{"compound": "alpha-quartz germanium(IV) oxide", "system": "Y_Ge defect, total magnetic moment 1 μB for q = +2 and 2 μB for q = +1", "method": "DFT-r2SCAN", "remark": "it has rearranged away from the named sites; the same atoms are lower as another defect; the spin is unsure; may be a broken-symmetry spin state; one charge would lose its carrier to a band", "ΔQ (+2/+1) [amu^½ Å]": 8.69, "maximum atomic displacement between charge states +2 and +1 [Å]": 0.48}
{"compound": "bare GaP (110) surface", "system": "reaction P2(g) → P2* (adsorption of a growth species), periodic cell with a 1.25 nm² cross section", "method": "HSE06-D3(BJ)//r2SCAN+rVV10", "remark": "its k-points omit Γ, so the gap may be too wide", "calculated gap of the thin slab with its surface states before adsorption [eV]": 2.34, "highest occupied level of the slab before adsorption, relative to vacuum [eV]": -6.03, "E_LUMO of the slab before adsorption, referenced to the vacuum level [eV]": -3.69, "calculated gap between the highest occupied and lowest unoccupied levels of the slab with the molecule adsorbed [eV]": 2.14, "HOMO energy of the slab with the adsorbed molecule vs. vacuum [eV]": -6.17, "LUMO of the slab with the adsorbed molecule vs. vacuum [eV]": -4.04}
{"compound": "B1 magnesium monoxide", "system": "Sc_Mg–H_i center, charge +1, spin 1/2, about C3v symmetry, nucleus: Sc with 1 H at 1.93 Å and 6 O at 2.11 to 2.13 Å, part of the defect, 1.93 Å from the atom with the most spin", "method": "DD-PBE0 on HSE06 geometries", "remark": "transition-metal guests' couplings missed their lab check; this charge is never the stable one", "a_iso(⁴⁵Sc) [MHz]": -10.8, "(A_∥ − a_iso)/2 for the ⁴⁵Sc nucleus [MHz]": 7.61}
{"compound": "indium gallium oxide (amorphous, 1 In per 5 Ga)", "system": "O atom (neighbours Ga at 1.87 Å (which has 5 O), In at 2.04 Å (4 O), In at 2.07 Å (6 O); 2.73 Å from the defect) at interstitial H (charge -1; as H on metal; nearest metals Ga at 1.6 Å, In at 2.0 Å, In at 3.3 Å, Ga at 3.4 Å and Ga at 3.5 Å)", "method": "HSE06 on r2SCAN geometries", "remark": "such values missed their lab check; a learned potential made the glass; usually not the lowest form at this charge", "¹⁷O quadrupolar coupling constant C_Q [MHz]": 6.42, "quadrupolar asymmetry parameter η_Q": 0.28}
{"compound": "bare Ta(110)", "system": "surface Ta atom (bonded to 10 Ta, and to O of the adsorbate; level with the adsorbate-free surface's top heavy atom; one of 2 alike) beside intact adsorbed acetic acid, coverage 0.81 per nm²", "method": "r2SCAN on r2SCAN+rVV10 geometries", "remark": "at best metastable, as a reacted form is lower", "Bader charge on Ta in the ground state [e]": 0.24, "Q_Bader of Ta (final state, incl. core-hole charge) [e]": -0.45}
{"compound": "bare InP (110) surface", "system": "reaction H2O(g) → OH* + H* (dissociative adsorption; OH goes to the In atom and H to the P atom) at two bonded surface atoms (bare In and bare P), periodic cell with a 1.47 nm² cross section", "method": "RPBE//r2SCAN+rVV10", "remark": "not checked against measurements", "adsorption energy prior to reaction (negative values indicate binding) [eV]": -0.49, "E_rxn of the product vs. separated reactants [eV]": 0.80, "E_product − E_separated reactants at the lowest-energy site found [eV]": -0.06}
{"compound": "corundum (aluminum(III) oxide)", "system": "Cl_O–Y_Al center, charge +1, atom: Al with 5 O at 1.78 to 2.01 Å and 1 Cl at 2.14 Å, 2.1 Å from the defect", "method": "r2SCAN ΔSCF", "remark": "such values missed their lab check, which had only other elements", "Al 2p core-electron binding energy shift (ΔCEBE) relative to the pristine lattice [eV]": 0.38, "Al 2p BE shift due to initial-state effects, relative to the perfect lattice [eV]": 0.50, "final-state contribution to the Al 2p core-level shift relative to the perfect crystal [eV]": -0.12}
{"compound": "monoclinic HfO2", "space_group": "P21/c", "system": "Sr on Hf's site next to interstitial H, charge 0, spin 1/2, about C1 symmetry, nucleus: Hf with 7 O at 1.97 to 2.32 Å, 2.1 Å from the atom with the most spin", "method": "DD-PBE0 on HSE06 geometries", "remark": "this charge is never the stable one; the isotropic part lacks core polarization", "isotropic hyperfine coupling constant of ¹⁷⁷Hf [MHz]": -22.4, "¹⁷⁷Hf dipolar HFC A_dip (A∥ = A_iso + 2A_dip) [MHz]": -1.05}
{"compound": "elemental ruthenium (Ru)", "space_group": "P63/mmc", "system": "ordered alloy with Se substituting for 1 of 16 Ru atoms, neutral Ru15Se cell of symmetry Pm, in tension along [0001], other stresses relaxed", "method": "RPBE", "remark": "the cell distorts with no load, and only one orientation of that was followed", "true tensile stress at 11.2% strain [GPa]": 25.0, "true tensile stress at 12.5% strain [GPa]": 24.6}
{"compound": "bare Cu(111)", "system": "N atom (in NH; bonded to H, and to 3 Cu of the surface) of the adsorbed product of the step NH2* → NH* + H* (earlier: NH2 is adsorbed alone), coverage 1.14 per nm²", "method": "RPBE ΔSCF on r2SCAN+rVV10 geometries", "remark": "the product may have lower forms", "BE(N 1s) relative to the Fermi edge with single-line experimental calibration [eV]": 396.45}
{"compound": "Sn at the Σ3 (112)[1-10] symmetric tilt grain boundary in fcc Rh", "system": "substituting for Rh, 5.65 solute atoms per nm²", "method": "LAK + Landauer transport", "remark": "the same calculation in r2SCAN missed its lab check on pure metals' clean boundaries; may not be converged", "ΔRA relative to the clean boundary [fΩ m²]": 0.317, "resistance-area product [fΩ m²]": 0.665, "mean probability of electron backscattering at the interface [%]": 60.8, "area-normalised Landauer conductance, G/A [×10¹⁵ S/m²]": 0.9148}
{"compound": "wurtzite AlN", "space_group": "P63mc", "system": "C on N's site next to Mg on Al's site, charge 0, spin 1, about Cs symmetry", "method": "r2SCAN on HSE06 geometries", "remark": "such values missed their lab check; the ground state is unsure; not corrected for spin contamination", "D_SS [MHz]": 16511, "spin-spin ZFS parameter abs(E_SS) [MHz]": 201}
{"compound": "a-InGaZnO (In:Ga:Zn = 2:3:1)", "system": "In atom (bonded to 5 O; 3.43 Å from the defect) at interstitial H (charge -1; as a hydroxyl; nearest metals Ga at 2.5 Å, In at 2.7 Å, In at 2.8 Å, In at 3.0 Å and Ga at 3.0 Å)", "method": "DFT-r2SCAN", "remark": "such values missed their lab check, which had only other elements; a learned potential made the glass; it may ionize in a larger cell; metals trap two of the electrons, and in HSE06 such forms are almost never as stable as charge +1", "¹¹⁵In NMR quadrupolar coupling parameter C_Q [MHz]": -210, "quadrupolar asymmetry parameter η_Q": 0.66}
{"compound": "indium gallium oxide (amorphous, 3 In per 1 Ga)", "system": "O atom (of a hydroxyl; neighbours Ga at 2.05 Å (which has 5 O), In at 2.20 Å (6 O), In at 2.47 Å (5 O); H at 1.000 Å; 1.0 Å from the defect) at interstitial H (charge +1; as a hydroxyl; nearest metals Ga at 2.4 Å, In at 2.6 Å, In at 2.7 Å, In at 2.9 Å and In at 3.1 Å)", "method": "r2SCAN with half a core hole", "remark": "such values missed their lab check; a learned potential made the glass", "O K-edge absorption onset shift relative to the same atom without the defect [eV]": 1.65, "O K-edge absorption centroid shift relative to the same atom without the defect [eV]": 1.23}
{"compound": "Pd2Si", "space_group": "P-62m", "system": "interstitial Ge", "method": "optB86b-vdW on r2SCAN geometries", "remark": "not checked against measurements", "heat of solution of Ge from bulk germanium [eV]": 0.34}
{"compound": "moly disilicide (MoSi2)", "space_group": "I4/mmm", "system": "cleavage along a (001) plane decorated with H interstitials, C11b structure, 2.44 H per nm² or 1 per 4 primitive cells of the plane, charge-neutral cell, cleaved between atomic planes 1.33 Å apart, Si-terminated on both sides", "method": "RPBE on rescaled r2SCAN geometries", "remark": "not checked against measurements", "change in unrelaxed cleavage energy per H atom with respect to the pristine crystal [eV]": -0.46, "ideal cleavage strength (rigid separation, estimated at the opening where the r2SCAN stress peaks) [GPa]": 31.7, "relative shift of the maximum traction from the pure-crystal value, estimated at the opening of maximum traction in r2SCAN [%]": -1.5}